Q: What does r2SCAN+rVV10 give for triclinic PdTeBrCl in P1̄?
A: The energy above the convex hull is 4 meV/atom, the cohesive energy is 2.98 eV per atom, the volumetric mass density is 5.69 g/cm³ and the formation enthalpy with spin-orbit coupling is -0.535 eV per atom.

Q: What does r2SCAN meta-GGA give for tetragonal GaCd₂KO₄ in I4̄2m?
A: The formation enthalpy is -1.59 eV per atom.

Q: What does r2SCAN meta-GGA give for cubic Zn₄P₆ON₁₂ in I4̄3m?
A: The bulk modulus B0 is 169 GPa.

Task: estimate the r2SCAN meta-GGA result for orthorhombic FeHf₃ in Immm.
Answer: formation enthalpy 0.00 eV per atom

Task: estimate the r2SCAN meta-GGA result for tetragonal W₂Sr₃N₆ in I4/mmm.
Answer: Fermi-level density of states 0.097 per eV per atom

Task: estimate the r2SCAN meta-GGA result for cubic AlCuNiHf in F4̄3m.
Answer: average interband dielectric loss factor ε″ over the 800–2500 nm band 33

Task: estimate the r2SCAN meta-GGA result for tetragonal Cu₄Mg₈Ca in I4/mmm.
Answer: interband contribution to ε2 at 3 eV 6.7 and interband contribution to ε2 at 5 eV 2.4

Q: What does r2SCAN meta-GGA give for rhombohedral SnInCu₄Mn₂ in R3̄m?
A: The formation enthalpy is -0.03 eV per atom.

Q: What does r2SCAN meta-GGA give for Ag3SF in C2/m?
A: The EFG tensor eigenvalue Vzz for S is 1.16 ×10²¹ V/m², the asymmetry parameter η of the S EFG tensor is 0.39, the magnitude of the S quadrupole coupling constant is 1.94 MHz, the S NQR frequency ν_NQR (highest line) is 0.996 MHz, the EFG tensor eigenvalue Vzz for F is 6.15 ×10²¹ V/m² and the asymmetry parameter η of the F EFG tensor is 0.53.

Q: What does r2SCAN+rVV10 give for triclinic Bi₃In₂Mg₂ in P1̄?
A: The stiffness matrix element C44 is 16.3 GPa, the stiffness matrix element C55 is 18.9 GPa, the stiffness matrix element C66 is 14.2 GPa, the stiffness matrix element C14 is -2.9 GPa, the stiffness matrix element C15 is -1.4 GPa and the stiffness matrix element C16 is 4.5 GPa.

Q: What does r2SCAN+rVV10 give for cubic Ba₃SiO in Pm3̄m?
A: The real part of the relative permittivity at 633 nm is 6.6 and the imaginary dielectric function ε2(633 nm) is 12.

Q: What does r2SCAN meta-GGA give for orthorhombic PdTi₄N₂ in Cmcm?
A: The real part of the relative permittivity at 633 nm is -1.9 and the imaginary dielectric function ε2(633 nm) is 19.

Q: What does r2SCAN+rVV10 give for orthorhombic PaO₂Br in Cmcm?
A: The mh* along b is 0.89 m₀, the c-axis hole mass mh,c is 1.5 m₀ and the hole effective mass along a is 2.1 m₀.

Task: estimate the r2SCAN+rVV10 result for hexagonal PuLaH₂Cl₄ in P6̄m2.
Answer: mh* (ab plane) 18 m₀

Q: What does r2SCAN meta-GGA give for rhombohedral In₈AgPt₆ in R3̄?
A: The bulk modulus B0 is 124 GPa.

Task: estimate the r2SCAN meta-GGA result for hexagonal ZnCu₂Ca in P6₃/mmc.
Answer: Ca 3d partial density of states at the Fermi level per eV per Ca atom 0.37, Cu 3d partial density of states at the Fermi level per eV per Cu atom 0.073 and Zn 3d partial density of states at the Fermi level per eV per Zn atom 0.009

Task: estimate the r2SCAN meta-GGA result for tetragonal Ni₂EuSiP in I4mm.
Answer: (ρλ)_max (worst transport axis) 16.4 ×10⁻¹⁶ Ω m²

Task: estimate the r2SCAN meta-GGA result for tetragonal ScLa₂Ge₂ in P4/mbm.
Answer: formation enthalpy -0.88 eV per atom

Q: What does HSE06 hybrid DFT give for monoclinic FeAs₄ in C2/c?
A: The calculated band gap is 1.37 eV.

Task: estimate the r2SCAN+rVV10 shifted to the HSE06 gap result for Rb4OBrCl in Cmcm.
Answer: calculated excess of the optical onset over the energy gap 0.67 eV, threshold energy for direct absorption of 10 per micrometer 5.82 eV, α_direct at λ = 589 nm 0.58 per μm and η_max of an ideal 0.5 μm thick solar cell (direct transitions only) 15.2 %

Q: What does r2SCAN meta-GGA give for rhombohedral Y₈P₃SeS₄ in R3̄m (remark: metallic, and in good metals electrons carry most of the heat)?
A: The B/G is 1.53, the speed of longitudinal sound waves is 6.00 km s⁻¹, the S-wave velocity VS is 3.54 km s⁻¹, the mean sound velocity vm is 3.93 km s⁻¹, the Debye characteristic temperature is 416 K and the κph,min is 0.92 W/m·K.

Task: estimate the r2SCAN meta-GGA result for monoclinic AuPdTeO₆ in C2/c.
Answer: stiffness matrix element C11 263 GPa, stiffness matrix element C12 131 GPa, stiffness matrix element C13 85.4 GPa, stiffness matrix element C22 226 GPa, stiffness matrix element C23 68.9 GPa and stiffness matrix element C33 128 GPa

Q: What does r2SCAN meta-GGA give for triclinic Rb₂W₂O₃(O₂)₄·3H₂O in P1̄?
A: The formation enthalpy is -1.36 eV per atom.

Q: What does r2SCAN meta-GGA give for ScIr2Ga in P4/mmm?
A: The interband contribution to ε2 at 3 eV is 11 and the interband contribution to ε2 at 5 eV is 14.

Q: What does r2SCAN meta-GGA give for orthorhombic CdPtPd₂ in Cmmm?
A: The spectral reflectance R(λ) at 450 nm is 58 %, the spectral reflectance R(λ) at 550 nm is 64 %, the spectral reflectance R(λ) at 633 nm is 67 % and the spectral reflectance R(λ) at 650 nm is 68 %.

Task: estimate the r2SCAN meta-GGA result for monoclinic ordered Mg₀.₅Zn₀.₅TiO₃ in C2/c.
Answer: formation enthalpy -2.85 eV per atom

Task: estimate the r2SCAN meta-GGA result for orthorhombic Co₂TaSc₂ in Immm.
Answer: Drude plasma frequency 3.36 eV, Fermi velocity vF (rms) 3.52 ×10⁵ m/s, bulk resistivity × electron mean free path 17.2 ×10⁻¹⁶ Ω m², smallest intraband plasma frequency 1.92 eV, maximum Drude plasma frequency 4.65 eV and resistivity × MFP along the best axis 9.55 ×10⁻¹⁶ Ω m²

Q: What does r2SCAN meta-GGA give for monoclinic ordered In₀.₅Al₀.₅F₂ in C2/m?
A: The r2SCAN Eg w/o SOC is 2.34 eV.

Q: What does r2SCAN+rVV10 shifted to the HSE06 gap give for trigonal bismuth tellurium iodide (BiTeI) in P3m1?
A: The long-wavelength refractive index is 3.36, the ε_inf is 11.3, the n(589 nm) is 4.39, the birefringence Δn at long wavelengths is 0.220, the Δn at 589 nm is 0.698 and the threshold energy for direct absorption of 1 per micrometer is 1.77 eV.
Experimentally, it has an electronic permittivity of 19 (in the basal plane).

Task: estimate the r2SCAN meta-GGA result for orthorhombic CoLaC₂ in Amm2.
Answer: 400–700 nm absorption cross section per volume of a sphere in water in the small-particle limit 14 μm²/μm³ and 700–1350 nm absorption cross section per volume of a sphere in water in the small-particle limit 5.4 μm²/μm³

Q: What does r2SCAN+rVV10 give for Zr5P2S4 in R-3m?
A: The Zr 4d orbital occupancy per atom is 3.1, the normalized first moment of the occupied Zr 4d projected density of states about EF is -3.44 eV, the P 3p orbital occupancy per atom is 3.7, the normalized first moment of the occupied P 3p projected density of states about EF is -4.24 eV, the S 3p orbital occupancy per atom is 4.5 and the normalized first moment of the occupied S 3p projected density of states about EF is -4.32 eV.

Q: What does HSE06 hybrid DFT give for K2MgHfTe4 in P2/m?
A: The calculated band gap is 1.03 eV.